Simulation summary

Within PBEsol, a (311)-oriented surface of Y6Ga2N (yttrium gallium nitride) (space group Fm-3m, cubic) is found to have a surface energy of 1.29 J/m².

Within HSE06, cubic antiperovskite lithium oxide chloride is found to have a theoretical least direct gap of 6.43 eV.

Within r²SCAN, cubic chromium(III) nitride is found to have a formation energy of -0.87 eV per atom. In experiments on it, the formation enthalpy is -29.8 kcal/mol (298 K).

AlTa3O9 (aluminum tantalum oxide) (space group C2/c, monoclinic) was studied in GW (G₀W₀@HSE06), where its theoretical band gap equals 6.14 eV.

Within r²SCAN, arsenopyrite-type RuSbTe (space group P21/c) is found to have a density of 8.70 g/cm³, an energy above competing phases of 16 meV/atom and a cohesive energy of 4.06 eV/atom. As measured, it has a density of 8.87 g/cm³ (arsenopyrite type, 298 K, X-ray density).

intermetallic Ti6PdIn(221) (space group Pm-3, cubic) was studied in r²SCAN, where its surface energy equals 1.94 J/m².

trirutile Ta2VO6 was studied in HSE06, where its largest atomic moment equals 2.18 μB, its magnetisation equals 0.00 T and its lead of parallel spins over the best other order equals -7 meV per magnetic atom.

Ca2(O2)F2 (space group P-3m1, trigonal) was studied in AFQMC on cohesion (against r2SCAN+rVV10), where its correction by AFQMC to the cohesive energy equals -0.25 eV per atom.